Calculated properties

Calculations on a film with its surfaces parallel to the (010) planes of YbPd2Si (thickness ~10 Å, Pt replacing the outermost Pd atoms) with DFT-PBEsol yield a work function of 4.41 eV.
With DFT (LDA), we obtain for tetragonal TiNbSb (0 0 1) [P4/nmm, no. 129] (d_slab = 17.6 Å) a work function of 3.64 eV.
Calculations on a (11-20) film of PdAuCuSn2 (about 9 Å thick (on the ordered crystal's own axes), with Bi for the outermost Sn) with DFT-HSE06 (remark: doubtful) yield a work function of 4.37 eV.
With BEEF-vdW, we obtain for a film with its surfaces parallel to the (010) planes of La3Bi7 (thickness ~13 Å, As replacing the outermost Bi atoms) a work function of 3.49 eV.
With DFT-PBEsol, we obtain for tetragonal Ti4CrGe3 (1 0 1) [I4/mcm, no. 140] (d_slab = 11.0 Å) (remark: doubtful) a work function of 4.00 eV.
Calculations on the (11-20) surface of Cu4Al3 [R3m] (6.8 Å film) with DFT-PBEsol yield a work function of 4.37 eV.
Calculations on rhombohedral MnFeNi2 (11-20) [R3m, no. 160] (d_slab = 6.1 Å) with DFT-HSE06 (remark: doubtful: the result may owe much to the strain of another method's geometry) yield a work function of 3.90 eV.
With DFT-HSE06, we obtain for a film with its surfaces parallel to the (110) planes of MgPdAuZn (thickness ~13 Å, Cu replacing the outermost Au atoms) a work function of 4.17 eV.
With DFT (LDA), we obtain for cubic K2NaZnF6 (1 1 0) [Fm-3m, no. 225] (d_slab = 11.7 Å) a work function of 7.81 eV.
Calculations on orthorhombic La5FeAg2 (0 1 0) [Pbam, no. 55] (d_slab = 12.2 Å) with DFT (LDA) yield a work function of 3.28 eV.
Calculations on tetragonal Fe6Co (1 1 0) [I4/mmm, no. 139] (d_slab = 4.0 Å) with DFT-PBEsol yield a work function of 4.91 eV.
Calculations on orthorhombic Ca2LaIr (1 0 0) [Pnma, no. 62] (d_slab = 7.5 Å) with vdW-DF-cx yield a work function of 1.47 eV.
With DFT-r2SCAN, we obtain for a film with its surfaces parallel to the (001) planes of Y3AlSe2 (slab thickness of about 13 Å, surface indexed in the ordered cell) a work function of 2.69 eV.
Calculations on tetragonal BaIrPtGa2 (1 0 0) [P4/nmm, no. 129] (d_slab = 4.4 Å) with DFT-r2SCAN yield a work function of 3.13 eV.
Calculations on hexagonal BaPtZn (11-20) [P-6m2, no. 187] (d_slab = 13.2 Å) with HISS (remark: doubtful) yield a work function of 2.77 eV.
With SOGGA, we obtain for tetragonal TiCoAgAl (1 1 0) [P4mm, no. 99] (d_slab = 8.0 Å) a work function of 4.17 eV.
Calculations on tetragonal YZr4Ru5 (1 1 0) [P4/mmm, no. 123] (d_slab = 6.9 Å) with DFT-HSE06 yield a work function of 4.18 eV.
With optB88-vdW, we obtain for hexagonal Sc3Rh2PdGa3 (10-10) [P-62m, no. 189] (d_slab = 18.6 Å) a work function of 4.02 eV.
With rev-vdW-DF2, we obtain for a film with its surfaces parallel to the (001) planes of ScZr8 (around 9 Å in thickness) a work function of 4.01 eV.
With r2SCAN+SOC, we obtain for orthorhombic ZrCuSi (0 0 1) [Pnma, no. 62] (d_slab = 14.4 Å) a work function of 3.38 eV.
With DFT-r2SCAN, we obtain for the (001) surface of BaPtGa [P213] (6.8 Å film) a work function of 2.78 eV.
Calculations on trigonal TaVN (11-20) [P3m1, no. 156] (d_slab = 4.5 Å) with DFT-HSE06 yield a work function of 3.60 eV.
Calculations on hexagonal TbPtP (11-20) [P-6m2, no. 187] (d_slab = 4.1 Å) with LDA+U yield a work function of 4.13 eV.
With DFT-PBEsol, we obtain for tetragonal MgCuZn2Se4 (1 0 0) [I-42m, no. 121] (d_slab = 8.4 Å) a work function of 3.81 eV.
Calculations on tetragonal ordered RhIn0.2Al0.8 (1 1 0) [P4/mmm, no. 123] (d_slab = 8.4 Å) with DFT-HSE06 yield a work function of 4.55 eV.
With DFT-PBEsol, we obtain for a neutral Se vacancy in a sheet of Ta2MoS5Se (36-atom cell) (remark: doubtful) a work function of 5.60 eV.
With r2SCAN+rVV10, we obtain for tetragonal Pt4NiAg (1 0 1) [P4/mmm, no. 123] (d_slab = 10.7 Å) a work function of 5.04 eV.
With DFT-PBEsol, we obtain for a film with its surfaces parallel to the (010) planes of BaSi2 (barium silicide) (around 8 Å in thickness) a work function of 3.47 eV.
With r2SCAN+D3(BJ)-ATM, we obtain for a sheet of NbMo2Se6 [Cm] (2 layers) a work function of 5.61 eV.
With r2SCAN+rVV10, we obtain for orthorhombic RuWO5 (1 1 0) [Pmma, no. 51] (d_slab = 6.7 Å) (remark: doubtful) a work function of 5.46 eV.
With DFT (LDA), we obtain for the (10-10) surface of InAl2C [P63/mmc] (13.5 Å film) a work function of 3.65 eV.
With DFT-r2SCAN, we obtain for orthorhombic InNiO3 (0 0 1) [Pnma, no. 62] (d_slab = 10.2 Å) a work function of 6.04 eV.